First-principles data

- Ac₆TeO₁₂ (R3̄, no. 148): DFT (r2SCAN) hole mass (in the ab plane) 5.0 m_e, hole mass (along c) 12 m_e
- Ba₂Bi₂S₅ (C2/m, no. 12): r2SCAN+rVV10 distance to the next valence band 0.11 eV
- LaPt₃Sn (I4mm, no. 107): DFT (r2SCAN) unscreened plasma energy of free electrons 3.80 eV, least unscreened plasma energy over polarisations 3.70 eV, lowest plasmon 11.90 eV, plasmonic quality −ε1/ε2 at 633 nm 0.02, sunlight absorbed by an opaque piece 43 %, daylight through a 10 nm film 25 %
- La3Sc7Pt4 (C2/m): DFT (r2SCAN) mean Bader basin volume (La) 25.7 Å³, mean Bader basin volume (Sc) 15.0 Å³, mean Bader basin volume (Pt) 36.9 Å³
- Ag₂HF₃ (P1̄, no. 2): DFT (r2SCAN) field gradient Vzz (H) 1.09 ×10²¹ V/m², field gradient's asymmetry (H) 0.04, quadrupole coupling size (H) 0.075 MHz, highest NQR line (H) 0.057 MHz
- CsPt₂Te₃ (R3̄m, no. 166): r2SCAN+rVV10 energy above hull 0.0 meV/atom, cohesive energy 4.10 eV/atom, density 7.72 g/cm³, formation energy with spin-orbit coupling -0.646 eV/atom
- FeCo₃P₄ (Pm, no. 6): DFT (r2SCAN) states at the Fermi level 0.34 per eV per atom
- GaNbF6 (P312): DFT (r2SCAN) gap slope with pressure -312 meV/GPa, computed gap slope with log volume 2.86 eV, computed least direct gap slope with log volume 2.45 eV, hydrostatic bulk modulus 9.2 GPa
- MgCu₂P₂ (P3̄m1, no. 164): DFT (r2SCAN) interband ε2 (0.5 eV) 40, interband ε2 (0.75 eV) 29, interband ε2 (1 eV) 18, interband ε2 (1.25 eV) 13, interband ε2 (1.5 eV) 9.7, interband ε2 (2 eV) 3.5
- C₁₂H₁₄N₁₀O (P1̄, no. 2): r2SCAN+rVV10 nearest neighbours (H–O) 0.97 Å, nearest neighbours (H–N) 1.01 Å, nearest neighbours (C–H) 1.08 Å, nearest neighbours (C–N) 1.33 Å, nearest neighbours (C–C) 1.39 Å
- Ti₂Nb₂In (C2/m, no. 12): DFT (r2SCAN) field gradient Vzz (Ti) 1.72 ×10²¹ V/m², field gradient's asymmetry (Ti) 0.71, quadrupole coupling size (Ti) 10.2 MHz, highest NQR line (Ti) 2.08 MHz, field gradient Vzz (Nb) 6.54 ×10²¹ V/m², field gradient's asymmetry (Nb) 0.32
- CuFeCrSe₄ (P4₁22, no. 91): DFT (r2SCAN) electrons per atom (filled shells, Cu 3d) 9.7, band centre from the Fermi level (filled shells, Cu 3d) -2.58 eV, electrons per atom (filled shells, Fe 3d) 6.5, band centre from the Fermi level (filled shells, Fe 3d) -3.15 eV, electrons per atom (filled shells, Cr 3d) 4.8, band centre from the Fermi level (filled shells, Cr 3d) -2.49 eV
- HfAsTe (Immm, no. 71): DFT (r2SCAN) states at Fermi level with spin-orbit coupling 0.11 per eV per atom
- Ca₃AgIn (Cmcm, no. 63): DFT (r2SCAN) colour CIELAB (L*) 82, colour CIELAB (a*) 7, colour CIELAB (b*) 24, colour CIELAB (C*) 25
- C10H22Cl2CuN2 (C2): r2SCAN+rVV10 mean Bader basin volume (N) 8.4 Å³, mean Bader basin volume (H) 6.1 Å³, mean Bader basin volume (Cu) 12.8 Å³, mean Bader basin volume (C) 7.9 Å³, mean Bader basin volume (Cl) 32.2 Å³
- SrNiRhP2 (I-4m2): DFT (r2SCAN) states at the Fermi level per eV per atom of its element (Sr 4d) 0.42, states at the Fermi level per eV per atom of its element (Ni 3d) 0.98, states at the Fermi level per eV per atom of its element (Rh 4d) 0.95, states at the Fermi level per eV per atom of its element (P 3p) 0.51
- SrUMoO₆ (C2/c, no. 15): r2SCAN+U sizes of spin moments (with spin-orbit coupling, Mo) 1.01 μB
- MoBr₂Cl₃ (P1̄, no. 2): hybrid DFT (HSE06) sizes of the largest moments within atomic spheres (Mo) 0.69 μB
- V₃Fe₂Al₂ (R3̄m, no. 166): DFT (r2SCAN) formation energy -0.24 eV per atom
- Sc₂FeCo₃ (R3̄m, no. 166): DFT (r2SCAN) elastic constant (C11) 212 GPa, elastic constant (C12) 109 GPa, elastic constant (C13) 90.0 GPa, elastic constant (C33) 235 GPa, elastic constant (C44) 40.3 GPa, elastic constant (C14) 26.8 GPa
- Ba₅ZnGa₂ (I4/mcm, no. 140): DFT (r2SCAN) formation energy -0.28 eV per atom
- MgAgAl (Amm2, no. 38): DFT (r2SCAN) plasma frequency 4.37 eV, rms Fermi velocity 7.37 ×10⁵ m/s, resistivity times mean free path 20.1 ×10⁻¹⁶ Ω m², lowest plasma frequency 4.27 eV, highest plasma frequency 4.53 eV, resistivity times mean free path along best axis 19.5 ×10⁻¹⁶ Ω m²
- Sc₃Cu₂In (P4/mmm, no. 123): DFT (r2SCAN) permittivity at 633 nm (ε1) 0.71, permittivity at 633 nm (ε2) 14
- Y₆RhAg₅ (Cmmm, no. 65): DFT (r2SCAN) bulk modulus 77 GPa